DFT results

1. Li2HgSiS3Se (space group Cm): LDA electron effective mass 0.22 m_0
2. Ba2SrPbTe4 (space group P2/m), same cell size and shape as Ba2SrCaTe4: PBEsol shear modulus (VRH average) 19.84 GPa, VRH-averaged elastic modulus E 50.77 GPa, Poisson's ratio from the Hill-averaged bulk and shear moduli 0.280, longitudinal wave velocity of the polycrystalline aggregate 3.300 km/s, shear sound speed (polycrystalline) 1.825 km/s
3. PdP2 (space group Pa-3): HSE03 calculated smallest valence-to-conduction band gap at the same k-point 0.950 eV
4. H-phase Ti2AlN: PBEsol D(E) averaged from about 0.2 eV below to about 0.2 eV above EF 0.463 states/eV per atom
5. TaZn8 (space group I4/mmm): PBEsol atomic volume 14.7 Å³ per atom
6. Ba2LaNbO6 (space group C2/m), +4.5% shear strain between [010] and [100]: PBEsol (remark: doubtful) electron effective mass 0.80 m_0
7. Ag2RuBr6 (space group R-3): B3PW91 highest spin moment of any atom 1.248 μ_B
8. Pb6CdTe7 (space group I4/mmm): r2SCAN calculated band gap Eg 0.71 eV
9. Mg2CdS2Te (space group Cmc21): PET-OMat-S (machine-learned potential) atomic volume 27.1 Å³ per atom
10. TmBi2O4Cl (space group P4/mmm): LDA+U magnetization M 0.25 μ_B/atom
11. Mg2Hg3ZnS6 (space group P3m1): WC (remark: doubtful: it includes the strain energy of another functional's geometry) formation energy per atom -0.67 eV/atom
12. C5H3I2N (space group Fmm2): LDA hole effective mass (harmonic mean over directions) 0.879 m_0
13. A-type Gd2O3: r2SCAN (remark: doubtful) electron effective mass 0.73 m_0
14. ErSeBr (space group Pmmn): PET-OMat-S+D3(BJ) (machine-learned potential) (remark: not the ground state) atomic volume 29.6 Å³ per atom
15. IrCu4Ag (space group P3m1): HISS calculated band gap Eg 0.00 eV
16. TiPtO4 (space group P-421m): LDA (remark: doubtful: it includes the strain energy of another functional's geometry) total energy with respect to the P2/m-ordered phase 7.963 meV atom⁻¹